Calculated properties

BiFe(BO3)2 (R-3) was studied in HSE06, where its computed least direct gap equals 3.20 eV and its computed band gap with spin-orbit coupling equals 3.08 eV.

Ba2ThI8 (C2/m) was studied in r2SCAN+rVV10, where its mean Bader charge (Ba) equals 1.53 e, its mean Bader charge (Th) equals 2.25 e and its mean Bader charge (I) equals -0.66 e.

Within r2SCAN+rVV10 shifted to the HSE06 gap, KRhHCl6 (P1) is found to have a refractive index at 589 nm (at 10° from c) of 0.62, a refractive index at 589 nm (at 57° from b) of 1.48 and a refractive index at 589 nm (at 30° from a) of 2.02.

Within r2SCAN+rVV10, K3Bi2NpS6 (C2/m) is found to have a sizes of spin moments (with spin-orbit coupling, Np) of 3.50 μB.

Ni2Sn2Sb (P21/m) was studied in r²SCAN, where its colour CIELAB (L*) equals 83, its colour CIELAB (a*) equals 2, its colour CIELAB (b*) equals 4 and its colour CIELAB (C*) equals 5.

MgIn2VO6 (P1) was studied in r2SCAN+U, where its Curie temperature equals 6.4 K, its mean field temperature equals 10 K, its Curie Weiss temperature equals 10 K, its magnon bandwidth equals 9.4 meV, its spin wave stiffness equals 12 meV Å² and its exchange stiffness equals 0.04 pJ/m.

Within r2SCAN+rVV10, C7H8N2O3S (P-1) is found to have an electron mass (at 3° from the normal to the bc plane) of 4.3 m_e and an electron mass (at 18° from c) of 20 m_e.

SrTeS3 (Pnma) was studied in r2SCAN+rVV10, where its field gradient Vzz (Sr) equals -3.54 ×10²¹ V/m², its field gradient's asymmetry (Sr) equals 0.22, its quadrupole coupling size (Sr) equals 26.1 MHz, its highest NQR line (Sr) equals 4.33 MHz, its field gradient Vzz (Te) equals -34.5 ×10²¹ V/m² and its field gradient's asymmetry (Te) equals 0.11.

NaCaFeH6 (F-43m) was studied in r²SCAN, where its net moment equals 0.00 μB/atom.

Within r2SCAN+U, CuCd(SeO3)2 (P21/c) is found to have an electrons per atom (filled shells, Cu 3d) of 9.2, a band centre from the valence band top (filled shells, Cu 3d) of -3.19 eV, an electrons per atom (filled shells, Cd 4d) of 9.9, a band centre from the valence band top (filled shells, Cd 4d) of -6.48 eV, an electrons per atom (filled shells, Se 4p) of 2.1 and a band centre from the valence band top (filled shells, Se 4p) of -4.78 eV.

Within r²SCAN, Cd(HF2)2 (Fddd) is found to have a distance to the next valence band of 0.00 eV.

Within r²SCAN, Ca2Cu4Ga3Sn (P-4m2) is found to have a resistivity times mean free path along worst axis of 56.2 ×10⁻¹⁶ Ω m².